{"compound": "amorphous Al2O3 with 7.2 OH per nm²", "system": "(1,3-cyclohexadiene)(p-cymene)ruthenium adsorbed, 1.11 nm² cell", "method": "rev-vdW-DF2//r2SCAN+rVV10", "remark": "not checked against measurements; includes a surface proton's move; one patch of a glass that a learned potential made; the slab has a lower form", "non-dissociative adsorption energy (negative if bound) [eV]": -1.09}
{"compound": "amorphous HfO2 with 6.7 OH per nm²", "system": "pyrrole adsorbed, 1.19 nm² cell", "method": "rev-vdW-DF2//r2SCAN+rVV10", "remark": "not checked against measurements; one patch of a glass that a learned potential made", "non-dissociative adsorption energy (negative if bound) [eV]": -0.70}
{"compound": "clean (0001) surface of ruthenium", "system": "tricarbonyl(trimethylenemethane)ruthenium adsorbed on a full inhibitor layer of 2,2,6,6-tetramethyl-3,5-heptanedione (enol) (bound by Hthd → C11H19O2* + ½ H2; 1.9 per nm²), less one molecule per cell,, 1.57 nm² supercell", "method": "rev-vdW-DF2//r2SCAN+rVV10", "remark": "not checked against measurements", "non-dissociative adsorption energy (negative if bound) [eV]": -0.98}
{"compound": "TiN(111) capped by 1 ML O in the next-layer N positions, with one in three O bearing H", "system": "(cyclopentadienyl)trimethoxohafnium adsorbed, 0.93 nm² supercell", "method": "optB88-vdW//r2SCAN+rVV10", "remark": "not checked against measurements; crowded by its periodic images", "non-dissociative adsorption energy (negative if bound) [eV]": -1.67}
{"compound": "amorphous SiO2 with Si-bound CH3 groups at an areal density of 4.1 nm⁻²", "system": "HfCl4 adsorbed, 1.45 nm² supercell", "method": "ωB97M-V//r2SCAN+rVV10", "remark": "not checked against measurements; one patch of a glass that a learned potential made; the slab may have a lower form", "non-dissociative adsorption energy (negative if bound) [eV]": -1.07}
{"compound": "clean (111) surface of copper", "system": "dicarbonyl(cyclopentadienyl)(ethyl)ruthenium adsorbed, 0.88 nm² supercell", "method": "optB88-vdW//r2SCAN+rVV10", "remark": "not checked against measurements", "non-dissociative adsorption energy (negative if bound) [eV]": -0.81}
{"compound": "bare Mo(110)", "system": "H2O adsorbed on a full inhibitor layer of butylphosphonic acid (bound by BuPO3H2 → PC4H10O3* + ½ H2; 5.9 per nm²), 1.54 nm² cell", "method": "rev-vdW-DF2//r2SCAN+rVV10", "remark": "r2SCAN+rVV10 missed its lab check on layers' densities and losses; includes a rearrangement of the surface", "non-dissociative adsorption energy (negative if bound) [eV]": -0.10}
{"compound": "amorphous Si3N4 with surface densities of 4.3 NH2 and 4.3 NH per nm²", "system": "bis(ethylcyclopentadienyl)ruthenium adsorbed on a full inhibitor layer of 1,2,4-triazole (bound by triazole + NH2* → C2H2N3* + NH3; 3.4 per nm²), less one molecule per cell,, 1.16 nm² supercell", "method": "HSE06-D3(BJ)//r2SCAN+rVV10", "remark": "not checked against measurements; one patch of a glass that a learned potential made; the slab has a lower form", "non-dissociative adsorption energy (negative if bound) [eV]": -1.13}
{"compound": "clean (110) surface of tungsten", "system": "MoOCl4 adsorbed on a full inhibitor layer of pyridine (bound by pyridine → C5H4N* + ½ H2; 4.7 per nm²), less one molecule per cell,, 1.48 nm² supercell", "method": "r2SCAN+rVV10", "remark": "not checked against measurements; the inhibitors move aside, over an unknown barrier", "non-dissociative adsorption energy (negative if bound) [eV]": -3.50}
{"compound": "hydroxylated monoclinic ZrO2(-111), with 4.5 bridging OH per nm², carrying the product of O-H* + RuO4 → O-RuO3(OH)*", "system": "H2 adsorbed, 1.33 nm² supercell", "method": "optB88-vdW//r2SCAN+rVV10", "remark": "not checked against measurements", "non-dissociative adsorption energy (negative if bound) [eV]": -0.10}
{"compound": "Cl/Si0.5Ge0.5(100)-(2×1) (two Cl per dimer, one on each atom)", "system": "AsH3 adsorbed, 1.22 nm² supercell", "method": "rev-vdW-DF2//r2SCAN+rVV10", "remark": "not checked against measurements; one random arrangement of the alloy", "non-dissociative adsorption energy (negative if bound) [eV]": -0.14}
{"compound": "amorphous TiO2 with 4.1 OH per nm²", "system": "(dimethylamino)trimethylsilane adsorbed, 1.46 nm² cell", "method": "rev-vdW-DF2//r2SCAN+rVV10", "remark": "not checked against measurements; one patch of a glass that a learned potential made", "non-dissociative adsorption energy (negative if bound) [eV]": -0.99}